{"formula": "wurtzite BeO", "sg": "P6₃mc, hexagonal", "case": "beryllium-site zinc (Zn(Be))", "xc": "DD-RSH-CAM", "remark": "not converged with the cell's size; a charge may not be stable; the host's gap may be too wide", "double donor level (+2/+1) above Ev [eV]": 0.27, "double donor level (+2/+1) below Ec [eV]": 11.40}
{"formula": "gas-phase dissociative ionization e⁻ + TiCl2(NMe2)2 → TiCl2(NMe2) + NMe2⁺ + 2 e⁻", "xc": "PBE0-D3(BJ)//ωB97X-D3(BJ)", "remark": "not checked against measurements; a ground state's spin is unsure; the ion is taken intact, though it has a lower isomer", "Eth (thermochemical, 0 K) [eV]": 11.72}
{"formula": "surface reaction SiH₂N(C(CH₃)(NCH₃))(CH₃)(ads) → SiHN(C(CH₃)(NCH₃))(CH₃)(ads) + H(ads) on RhSi(011) (MnP structure, Si termination, b < a < c)", "xc": "rev-vdW-DF2", "length of the breaking Si-H bond in the transition state [angstrom]": 3.51, "magnitude of the TS imaginary frequency with the slab atoms held fixed [1/cm]": 480, "net Bader charge of the adsorbate at the transition state [e]": -0.34, "ZPE correction to Ea,fwd [eV]": -0.04}
{"formula": "(110)-oriented silicon with hydrogen surface termination outside the reaction site", "case": "band of the bend of SiH bonded to Ge and two Si (2 modes per cell) at the reacting site after the step Cl* + H* → HCl(g) (at two bonded surface atoms (Ge-Cl and Ge-H)), 1.3 nm² surface cell", "xc": "r2SCAN+rVV10", "remark": "not checked against measurements; this method's intensities are noisy on Si and Ge, and weak ones by twofold or more; the product may have lower forms", "infrared intensity per cell for polarization perpendicular to the surface [km/mol]": 1.8}
{"formula": "hcp-Ru STGB (112̄1)[11̄00] with S solute", "case": "solute swapped for a Ru atom 1.9 Å from the plane of the boundary, one per 0.84 nm² of boundary area", "xc": "r2SCAN", "remark": "this method missed its lab check", "E_seg vs. substitutional solute in bulk Ru (E_seg < 0: segregation favored) [eV]": -1.05}
{"formula": "Mo₂N", "sg": "I4₁/amd, tetragonal", "case": "random substitution of molybdenum by aluminum, 3.1 defects per 100 lattice sites, i.e. 5% of the Mo sublattice", "xc": "r2SCAN on PBEsol geometries", "remark": "the perfect host distorts too; even the perfect host changes shape in PBEsol, so it may not keep this structure", "Fermi-level DOS per atom [states/(eV atom)]": 0.54}
{"formula": "m-HfO₂", "case": "hafnium-site ruthenium (Ru(Hf)), spin magnetic moments of 2 and 3 μB in charge states +2 and +1, respectively", "xc": "r2SCAN", "generalised configuration coordinate offset ΔQ between the +2 and +1 charge states [amu^½ Å]": 3.68, "largest atomic displacement between the +2 and +1 charge states [angstrom]": 0.37}
{"formula": "6R-CaSi₂", "case": "structure optimized with r2SCAN", "xc": "HSE06", "ballistic-limit conductance per cross-sectional area, current crossing the (0001) plane [×10¹⁵ S/m²]": 0.0941, "ballistic-limit conductance per cross-sectional area, current crossing the (101̄0) plane [×10¹⁵ S/m²]": 0.166, "ballistic-limit conductance per cross-sectional area, current crossing the (112̄0) plane [×10¹⁵ S/m²]": 0.165, "ballistic-limit conductance per cross-sectional area, current crossing the (101̄1) plane [×10¹⁵ S/m²]": 0.167}
{"formula": "interface model of monoclinic HfO₂(001) on a-SiO₂", "case": "Si atom (bonded to 4 O at 1.59 to 1.73 Å; 3.2 Å from the defect's centre; 0.9 Å into the amorphous SiO2 from the interface) at an O vacancy (charge +2; 3.5 Å into the amorphous SiO2 from the interface) in a stack", "xc": "PBEsol ΔSCF on HSE06 geometries", "remark": "atoms' shifts narrowly missed their lab check; one small model of the interface; includes a wider rearrangement of the stack; atoms move off their sites; the frozen core made Si's shifts 12% too large in test molecules", "core-level shift (CLS) of Si 2p from its mean binding energy inside the pristine (defect-free) amorphous SiO₂ [eV]": 0.38, "ΔE_init(Si 2p) relative to the mean binding energy inside defect-free a-SiO₂ [eV]": 0.81, "final-state relaxation component of the silicon 2p photoemission shift from the average line inside the amorphous SiO₂ before the defect is introduced [eV]": -0.43}
{"formula": "peroxide defect formed by hole self-trapping (charge state +2) in low-density a-InGaZnO₄ (5.24 g/cm³)", "case": "on atoms within a few Å of an O site at the VBM, initially bonded to Ga (1.81 Å), Zn (1.93 Å) and Zn (1.95 Å), EF at the CBM, relative to the pristine film", "xc": "r2SCAN", "remark": "a learned potential made the glass; not checked against measurements, and a related check on crystals missed; one site in one model; the holes would rather be in the valence band", "E_form, charge state +2 [eV]": 3.57}
{"formula": "the gas-phase dissociation TiCl3I → TiCl2I + Cl", "xc": "B2GP-PLYP-D3(BJ)//ωB97X-D3(BJ)", "remark": "not checked against measurements", "bond dissociation energy at 0 K [eV]": 4.10}
{"formula": "oxygen vacancy near the a-SiO₂/a-InGaZnO₄ interface (model 2)", "case": "4.2 Å deep in amorphous InGaZnO₄ measured from interface 1, site bonded to 3 Ga atoms, Fermi level at its own VBM, O₂ molecules as reservoir", "xc": "HISS", "remark": "one site in one model; not checked against measurements", "E_form(q = +1) [eV]": 2.09, "E_form(q = 0) [eV]": 4.96}
{"formula": "InMe2(OiPr) adsorbed on α-cristobalite SiO2(101) with 4.9 single silanols per nm²", "case": "coverage 0.61 per nm², reacted: InC5H14O (with H from the surface, on O)", "xc": "RPBE-D3//r2SCAN+rVV10", "remark": "the same calculation in r2SCAN+rVV10 missed its lab check; counts from the monomer, though the vapour can be largely dimers; other products may be lower", "adsorption energy of the reacted state relative to the gas-phase molecule (negative if exothermic) [eV]": -1.66}
{"formula": "N vacancy filled by CH₃ in a freestanding h-BN monolayer", "xc": "r2SCAN+rVV10 + spin-orbit coupling", "remark": "the same atoms are lower as another defect; the conduction band edge is a weakly bound state; such values missed their lab check", "transition level (+2/0) below Ec [eV]": 6.50, "transition level (0/-2) below Ec [eV]": -0.10}
{"formula": "Ti(NH)F₂(ad) → Ti(HF)NF(ad) on TiN(100) (N/Ti-terminated)", "xc": "rev-vdW-DF2", "remark": "this method puts whole depositions too far uphill", "ΔE_rxn (species adsorbed separately) [eV]": 2.66}
{"formula": "Ni₃Pb₂S₂", "sg": "R3̄m, rhombohedral", "case": "structure optimized with r2SCAN", "xc": "r2SCAN + spin-orbit coupling + Boltzmann transport with a constant mean free path", "remark": "the same calculation in r2SCAN missed its lab check", "Hall carrier density at 295 K from the absolute value of the average Hall coefficient [×10²² cm⁻³]": 1.13, "ratio of Hall mobility to mean free path (in nm) at 295 K [cm2/V·s]": 1.66}
{"formula": "a-Ga-Zn-O (cation ratio Ga:Zn = 5:1)", "case": "O atom (neighbours Ga at 1.91 Å (which has 5 O), Ga at 1.92 Å (5 O), Zn at 2.02 Å (5 O); 2.94 Å from the defect) at an O vacancy (charge 0; the missing O was bonded to 2 Ga and 2 Zn; nearest metals Ga at 1.5 Å, Ga at 1.7 Å, Zn at 2.5 Å, Zn at 2.6 Å and Ga at 3.3 Å)", "xc": "r2SCAN", "remark": "not checked against measurements; a learned potential made the glass; with the core hole its sign may differ", "O 1s binding energy shift in the initial-state approximation, relative to the O mean in the pristine film [eV]": -0.20, "O 1s binding energy shift in the initial-state approximation, relative to the same atom without the defect [eV]": -0.30}
{"formula": "a-Ga-Zn-O (cation ratio Ga:Zn = 1:5)", "case": "Zn atom (neighbours O at 1.88, 1.96 and 2.02 Å; H at 1.66 Å; nearest metal Zn at 2.84 Å; 1.66 Å from the defect) at an O vacancy holding one H (charge -1; as H on metal; the missing O was bonded to 1 Ga and 3 Zn; nearest metals Zn at 1.4 Å, Zn at 1.9 Å, Zn at 2.0 Å, Ga at 2.3 Å and Zn at 3.3 Å)", "xc": "r2SCAN", "remark": "such values missed their lab check; a learned potential made the glass; it may ionize in a larger cell; metals trap two of the electrons, and in HSE06 such forms are almost never as stable as charge +1", "⁶⁷Zn quadrupolar coupling constant C_Q [MHz]": 14.6, "electric-field-gradient (EFG) asymmetry η": 0.62}
{"formula": "fluorinated α-Al2O3(0001), with 10.2 F per nm²", "case": "reaction Al* + 3 F* + 3 HI(g) → Al vacancy + AlI3(g) + 3 HF(g) at a top Al atom (originally bonded to 3 F and 3 O), in a rebuilt form of the surface, 1.37 nm² cell", "xc": "r2SCAN+rVV10", "remark": "this method missed its lab check on which materials etch; the starting site has a lower form; the surface has many rebuilt forms, and lower ones may exist", "ΔE_rxn per atom removed (overall reaction) [eV]": 5.68}
{"formula": "gas-phase reaction SiMe3Cl + NH3 → SiMe2Cl(NH2) + CH4", "xc": "CCSD(T)//PBE0-D3(BJ)", "remark": "not checked against measurements; the barrier from the reactants' complex may be much higher", "apparent enthalpy barrier of the single step at 298 K, relative to infinitely separated reactants [kJ mol⁻¹]": 233.5}
{"formula": "AlCl3 adsorbed on fluorinated bixbyite In2O3(111), with 3.4 bridging F per nm²", "case": "coverage 0.56 per nm², intact", "xc": "r2SCAN+rVV10", "remark": "not checked against measurements; counts from the monomer, though the vapour can be largely dimers; a bond of the surface opens", "adsorption energy E_ads (negative = exothermic) [eV]": -2.86}
{"formula": "clean (111) surface of iridium", "case": "Cl atom (in BCl2; bonded to B, and to Ir of the surface) of reacted BCl3 (split into BCl2 (on Ir) and Cl (on Ir)), adsorption density 0.98 nm⁻²", "xc": "RPBE ΔSCF on r2SCAN+rVV10 geometries", "remark": "not checked against measurements; other products may be lower", "Cl 2p3/2 BE shift (after adding the work function of the surface without adsorbates, reference: Cl attached to B in BCl₃ vapor) [eV]": -2.23}
{"formula": "additional lithium atom in the amorphous ZrO₂ matrix", "case": "q = +1 e, averaged over the simulation cells", "xc": "HSE06 on r2SCAN geometries", "remark": "not checked against measurements; a learned potential made the glass", "activation barrier for moving 10 Å from the ground-state site [eV]": 2.26}
{"formula": "pre-reaction complex of the gas-phase protolysis WOCl₄ + H₂O₂ → WO(OOH)Cl₃ + HCl", "case": "calculated as a singlet", "xc": "ωB97X-D3(BJ)", "hydrogen–chlorine distance for the bond that the reaction forms [angstrom]": 2.32, "Mayer bond order of the H–Cl bond formed in the reaction": 0.06}
{"formula": "gas-phase reaction CuEt → CuH + C2H4", "xc": "ωB97M-V//PBE0-D3(BJ)", "remark": "not checked against measurements", "ΔH_298K for the reaction [kJ mol⁻¹]": 95.9, "free energy change ΔG for the reaction at 298 K, 1 bar [kJ mol⁻¹]": 58, "free energy change ΔG for the reaction at 500 K, 1 bar [kJ mol⁻¹]": 32, "free energy change ΔG for the reaction at 700 K, 1 bar [kJ mol⁻¹]": 6}
{"formula": "perovskite-structured LaScO₃", "case": "coherent (111) layer, biaxial misfit strain um = 0%, Pnma phase", "xc": "HSE06 on r2SCAN+rVV10 geometries", "remark": "not checked against measurements; functionals give different space groups", "theoretical energy band gap [eV]": 5.82}
{"formula": "Al(CH₃)₂BrCl* decomposition to Al(CH₃)BrCl* + CH₃* on an Al-terminated γ-TiAl(110) slab", "xc": "optB88-vdW//rev-vdW-DF2", "remark": "this method puts whole depositions too far uphill", "ΔE_rxn (species adsorbed separately) [eV]": -0.12}
{"formula": "one Al atom on free-standing monolayer h-BN with a single B vacancy whose 3 rim atoms are replaced by O", "xc": "HSE06+rVV10 on r2SCAN+rVV10 geometries", "remark": "not checked against measurements", "barrier to cross the sheet from its landing position [eV]": 1.46}
{"formula": "tBuNH2 adsorbed on hydroxylated monoclinic ZrO2(-111), with 4.5 bridging OH per nm²", "case": "adsorbed without dissociation, 0.75/nm²", "xc": "ωB97M-V//r2SCAN+rVV10", "remark": "not checked against measurements", "adsorption energy E_ads (negative = exothermic) [eV]": -1.52}
{"formula": "clean (110) surface of molybdenum", "case": "N atom (bonded to 4 Mo of the surface) of reacted NF3 (split into N (on Mo) and 3 × F (on Mo)), adsorption density 0.89 nm⁻²", "xc": "r2SCAN on r2SCAN+rVV10 geometries", "remark": "other products may be lower", "ground-state Bader charge of N [e]": -1.24, "atoms-in-molecules (AIM) charge on N with the core vacancy present and its charge counted [e]": -1.16, "Bader electrons gained by the adsorbate upon core-hole creation (overestimates the charge transfer)": 0.93}
{"formula": "polar o-ZrO₂ with 6.25% of the cations replaced by Sc and 1.56% of the O sites left vacant as compensation", "case": "(001) film, equibiaxial strain +2%, one SQS realization (Zr₃₀Sc₂O₆₃), lowest unconstrained path found for polarization switching in 32 f.u.", "xc": "r2SCAN+rVV10", "transition-state volume per cation [Å3]": 35.03, "theoretical energy band gap (at the transition state) [eV]": 4.00}
{"formula": "Σ3 (551̄)/(117)[11̄0] ATGB in fcc Al", "xc": "r2SCAN", "remark": "not checked against measurements", "ideal work of separation [J/m²]": 1.84}